Simulation summary

BiSSbTe2 [Cm] / rVV10 (remark: doubtful: the gap is so narrow that the bands may be inverted) / hole effective mass mh* harmonically averaged over directions: 0.192 m_0
CdMg2Te4Zn [P-4m2] / SCAN / hole effective mass mh* harmonically averaged over directions: 0.322 m_0
LiTaRuSi [F-43m] / PBEsol / hole effective mass mh* harmonically averaged over directions: 0.609 m_0 / Hill shear modulus: 98.86 GPa / VRH-averaged elastic modulus E: 254.9 GPa / c11: 281.1 GPa / c12: 161.8 GPa
C4CaN4PbS4 [C2] / PBEsol (remark: doubtful) / hole effective mass mh* harmonically averaged over directions: 1.047 m_0
BeSe3Te2Zn4 [Imm2] / PBEsol / hole effective mass mh* harmonically averaged over directions: 0.242 m_0 / Hill shear modulus: 29.25 GPa / VRH-averaged elastic modulus E: 75.61 GPa / ν_VRH: 0.292 / aggregate compressional wave velocity VP: 4.286 km/s
Br2ClCsPb [Cmc21] / PBEsol / hole effective mass mh* harmonically averaged over directions: 0.568 m_0 / Hill shear modulus: 6.97 GPa / VRH-averaged elastic modulus E: 18.39 GPa / maximum phonon frequency at Γ (simulation cell): 158.7 cm-1 / CsPbBr3–CsPbCl3 mixing energy (Cmcm endmembers as reference): 5.561 meV atom⁻¹ / ν_VRH: 0.320
AlO3Y [P21/m] / N12 (remark: doubtful) / hole effective mass mh* harmonically averaged over directions: 1.413 m_0
Sn4AsBr5 [C2/m] / r²SCAN / hole effective mass mh* harmonically averaged over directions: 0.142 m_0 / maximum phonon frequency at Γ (simulation cell): 164.3 cm-1